First-principles data

Calculations on S on N's site next to interstitial H in wurtzite GaN (space group P63mc) (in its lowest form at each charge) with r²SCAN (remark: not checked against measurements) yield a relaxation volume in charge state 0 of 16.3 Å^3, a rate of change of formation energy with (001) in-plane biaxial tensile strain at charge 0 of -279 meV/%, a strain derivative of the defect formation energy for uniaxial stress along [100] (tensile strain positive), charge state 0, minimum over defect orientations of -96 meV/% and a highest slope of formation energy vs. tensile strain among defect orientations, uniaxial stress along [100], charge 0 of -91 meV/%. Calculations on Si/1H-WS2 (one Si atom, pristine free-standing monolayer) (at a site where it displaces an atom of the sheet) with r2SCAN+rVV10 (remark: bonds of the sheet break open) yield a distance from the midplane of the sheet of 1.77 angstrom, an off-center distance from the middle of the defect, parallel to the surface of 1.83 angstrom, a minimum interatomic distance d_min between guest silicon and the sheet's sulfur of 1.97 angstrom and a minimum interatomic distance d_min between guest silicon and the sheet's tungsten of 2.56 angstrom. Calculations on randomly distributed substitutional O on N sites in Ta2N (space group P-3m1) (6.1 defects per 100 lattice sites, i.e. 18% of the N sublattice) with GGA-PBEsol yield an atomic RMSD from ideal lattice sites of 0.05 angstrom and a max. principal strain vs. ideal crystal of equal volume, any cell, ±2 % points of 1.3 %. With r2SCAN+rVV10, we obtain for a surface Pt atom (bonded to H and 9 Pt; level with the adsorbate-free surface's top heavy atom; one of 3 alike) beside the adsorbed product of the step GeH4 → GeH3* + H* on clean Pt(111) (at a coverage of 0.94/nm²) (remark: the program warned about the relaxation's electronic state; the product may have lower forms) a length of the Pt–H bond of 1.85 angstrom, a smallest bond length d(Pt–Pt) of 2.74 angstrom and a maximum bond distance r_max(Pt–Pt) of 2.85 angstrom. With HSE, we obtain for an Ir atom occupying a Zr lattice site in monoclinic ZrO2 (charge +3, spin 2, about C1 symmetry, nucleus: O with 1 Ir at 1.94 Å and 3 Zr at 2.31 to 2.76 Å, 1.94 Å from the atom with the most spin) a ¹⁷O principal hyperfine coupling constant (smallest in magnitude) of 4.11 MHz, an oxygen-17 hyperfine interaction tensor eigenvalue with the middle absolute value of -7.72 MHz, a largest-magnitude principal value of the ¹⁷O hyperfine tensor of -20.7 MHz and a core correction A1c to the ¹⁷O Fermi-contact hyperfine coupling of 9.92 MHz. With r2SCAN on HSE06 geometries, we obtain for Ni on C's site in C (space group Fd-3m) (charge 0, spin 1, about C3v symmetry, nucleus: C with 4 C at 1.54 to 1.56 Å, 2.94 Å from the atom with the most spin, mean of 3 alike) a ∫(ρ↑ − ρ↓) dV over the atom's Voronoi cell of 0.012 electrons. With r2SCAN ΔSCF on r2SCAN+rVV10 geometries, we obtain for a surface As atom (bonded to 3 Ga, and to Pt of the adsorbate; 0.2 Å below the adsorbate-free surface's top heavy atom) beside intact adsorbed Pt(MeCp)Me3 on pristine GaAs(110) (at a coverage of 0.74/nm²) (remark: its lab check passed, but had no case like this; partly dissociated, with a bond stretched by over 18%) an As 3d5/2 BE shift from the substrate signal of 0.06 eV, an As 3d5/2 BE shift from the substrate line (initial-state part only) of -0.04 eV and a final-state term of ΔEB(As 3d5/2) relative to the substrate peak of 0.10 eV. With ωB97M-V//ωB97X-D3(BJ), we obtain for gaseous Mo(PMe3) (name: (trimethylphosphine)molybdenum) (remark: not checked against measurements; a ground state's spin is unsure) an AEA (anion consists of loosely bound fragments) of 0.44 eV. Calculations on polar orthorhombic (Pca21) Hf0.5Zr0.5O2 with Gd on 12.5% of the cation sites and compensating vacancies on 3.12% of the O sites (clamped to the polar phase's (111) plane at +2% biaxial strain, in its own lowest orientation, one quasi-random Hf14Zr14Gd4O62 cell) with r2SCAN+rVV10 (remark: not checked against measurements; the best-oriented polar phase is strongly distorted) yield a smallest of the three pseudocubic lattice parameters of 5.134 angstrom, a length of the middle pseudocubic axis of 5.162 angstrom and a longest pseudocubic lattice constant of 5.291 angstrom. With rev-vdW-DF2, we obtain for *Mo(PF3)4 → *Mo(PF3)3 + *PF3 on β-Mo2N(001) (Mo/N-terminated) a Mo-P separation at the saddle point for the dissociating bond of 2.81 angstrom, an imaginary frequency of the transition state (magnitude, rigid slab) of 73 cm-1, a net adsorbate charge at the transition state from Bader analysis of -1.21 e and a zero-point energy contribution to the forward activation barrier of -0.05 eV. Calculations on (V_O + Cl) near the interface of amorphous SiO2 with overlying orthorhombic HfO2(100) (in orthorhombic HfO2, 0.3 Å from interface 1) with TASK (remark: one site in one model; shallow levels aren't counted; the passivant doesn't stay bonded at the defect; includes a wider rearrangement of the stack; its depth differs with its charge) yield a most stable charge state for EF at the valence band maximum of orthorhombic HfO2 of 3 e and a stable charge q for EF at the CBM of orthorhombic HfO2 of -1 e. With PBEsol on r2SCAN geometries, we obtain for one impact of a neutral 50 eV Ar atom on O/Mo(110) (2×1), θ = 0.5 ML, threefold-hollow adsorption (incident along the normal, on a line that passes 0.97 Å from Mo 0.1 Å below the top and 1.70 Å from Mo at the top, slab at 0 K) (remark: not checked against measurements; a longer run might end differently; one trajectory, not a mean) an E_final − E_initial (relaxed slab + outgoing species at rest vs. untouched slab + free projectile) of 0.27 eV. With optB88-vdW//rev-vdW-DF2, we obtain for adsorbed CH3Cl on the Al/Cu-terminated (001) facet of the η2 phase of CuAl (lattice parameters a > c > b) (remark: the same calculation in rev-vdW-DF2 missed its lab check) a surface binding energy of the adsorbate, Eb (negative if bound) of -0.49 eV and a formation energy relative to CH4(g), HCl(g) and H2(g) of 0.34 eV. With HISS + transition-state theory with a kT/h prefactor, we obtain for a regular Al–O bond near the a-Al2O3/monolayer WSe2 interface (1.8 Å into the amorphous Al2O3 from interface 1, total charge 0, reaction: among the atoms of Al-O + H2, a step that breaks Al-O and H-H and forms Al-H, Al-O and O-H) (remark: one path at one site in one model; a more direct path may be much lower; an end point may not be fully relaxed; not checked against measurements) a decadic logarithm of the forward rate constant in 1/s, corrected for zero-point energy, at 125 °C of -4.5 and a decadic logarithm of the forward rate constant in 1/s, corrected for zero-point energy, at 400 °C of 2.8. Calculations on a V_O carrying 2 extra H atoms near the amorphous SiO2/orthorhombic Hf0.5Zr0.5O2(100) interface (a-SiO2 side of interface 1, d = 5.7 Å) with r²SCAN (remark: one site in one model; one charge is only metastable; the passivant doesn't stay bonded at the defect; includes a wider rearrangement of the stack; the same calculation in HSE06 missed its lab check) yield a (+4/+2) charge transition level above the VBM of orthorhombic Hf0.5Zr0.5O2 of -0.11 eV and a (+3/+2) charge transition level above the VBM of orthorhombic Hf0.5Zr0.5O2 of -1.14 eV. With GGA-PBEsol, we obtain for an isolated Ru adatom at a close-packed step edge of V(110) a minimum V distance at the step's foot of 2.23 angstrom, a QTAIM charge at the foot of the step of -1.05 e and a Hirshfeld local magnetic moment magnitude at the bottom of the step of 0.00 μB. With HSE, we obtain for an Ir atom occupying a Si lattice site in 4H-SiC (4H polytype, charge 0, spin 1/2, on the hexagonal site of Si, about Cs symmetry, nucleus: C with 3 Si at 1.86 to 1.90 Å and 1 Ir at 1.99 Å, 1.99 Å from the atom with the most spin, mean of 2 alike) an A_iso(¹³C) of -2.86 MHz, a ¹³C anisotropic hyperfine parameter b (A∥ = a + 2b) of 5.10 MHz, a ∫(ρ↑ − ρ↓) dV over the atom's Voronoi cell of 0.055 electrons and a local p-channel spin population (PAW-sphere projection) of 0.017 electrons. Calculations on the alpha-PbO2-type polymorph of TiO2 with 1 strontium and 2 tantalum co-substituted for titanium in every 16 formula units (lowest-energy config. found, stress σ = 0) with DFT-LDA (remark: the same calculation in r2SCAN+rVV10 missed its lab check; the rutile cell can't hold a distortion that may lower it; the α-PbO2-type cell is partly reconstructed; these methods wrongly put other TiO2 phases below rutile; the α-PbO2-type cell's phonons weren't tested) yield an E − E_rutile of -70.3 meV per formula unit. With GGA-PBEsol, we obtain for perovskite-type CaTiO3 in which lanthanum replaces 4 of the calcium atoms and scandium replaces 4 of the titanium atoms in 8 formula units (one SQS supercell relaxed to zero stress, P1 symmetry, apc ≤ bpc ≤ cpc, monodomain, fixed-strain response at T = 0 K) (remark: the same calculation in r2SCAN+rVV10 missed its lab check; the perovskite cell's tilts and polarity may come from its cation order; functionals disagree over twofold along one direction; the cell is polar, so this may be a frozen ferroelectric's response; r2SCAN+rVV10 overestimates undoped CaTiO3's permittivity) a min. principal dielectric constant (static) of 43.4, an intermediate principal static dielectric constant of 59.6 and a largest eigenvalue of the static dielectric tensor of 67.6. Calculations on a shorted FeCAP made of (001)-oriented Pca21 HfO2 and W(110) electrodes (8 cation planes thick, bcc W strained to fit the film, abrupt single-domain model, polarization counted from cubic fluorite, polarized from bottom to top, with one O moved from the film's outermost layer into the electrode at the top interface, one per 79 Å², neutral cell) with PBEsol with a finer k-mesh on r2SCAN+rVV10 geometries (remark: the same calculation in r2SCAN+rVV10 missed its lab check) yield an energy change on moving that oxygen atom into the electrode of 3.20 eV. Calculations on the recoil ejection of H from the surface of aminated m-HfO2(001) with 3.8 NH2 and 3.8 OH per nm², all in bridging positions (outermost H atom with 1 H-N bond to the surface, 5.673 eV recoil along the outward surface normal, 1.06 nm² cell, 0 K, single trajectory) with r2SCAN molecular dynamics yield a maximum attractive force on the departing H atom of 5.08 eV/Å, a height gained by the hydrogen atom at the force maximum of 0.44 angstrom, a polar emission angle as the H comes clear of the surface of 39 degrees, a kinetic energy of the outgoing hydrogen atom transverse to the surface normal as it comes free of 0.15 eV, an E_kin of the slab at the instant the ejected H clears the surface of 0.42 eV and a maximum substrate atom displacement at the moment of H escape of 1.32 angstrom. With rev-vdW-DF2, we obtain for an ordered monolayer of the thiol C10H5F17S (R-SH → RS* + ½ H2, R = 1H,1H,2H,2H-perfluorodecyl) on clean TiC(100) (remark: this kind of calculation missed its lab check) a surface density that minimises the energy per adsorbed molecule (2.68, 3.06 and 3.57 compared) of 2.68 molecules/nm². With rev-vdW-DF2, we obtain for the reaction Al(acac)I2* → AlI2* + acac* on Al-terminated Ni2Al3(10-11) (acac: acetylacetonate) (remark: DFT didn't follow the whole path) an Al-O separation at the saddle point for the dissociating bond of 2.42 angstrom, an imaginary frequency of the transition state (magnitude, rigid slab) of 96 cm-1, a net adsorbate charge at the transition state from Bader analysis of -3.06 e and a zero-point energy contribution to the forward activation barrier of -0.02 eV. With rev-vdW-DF2, we obtain for conversion of the ring species cyclo[CH2CH2CH2CH2CH2CH2]* to cyclo[CH2CH2CH2CH2CH2CH]* with release of H* onto Si/Ti-terminated Ti5Si3(0001) (remark: the program warned about an electronic state) a C-H separation at the saddle point for the dissociating bond of 1.49 angstrom, an imaginary frequency of the transition state (magnitude, rigid slab) of 883 cm-1, a net adsorbate charge at the transition state from Bader analysis of -0.54 e and a zero-point energy contribution to the forward activation barrier of -0.10 eV.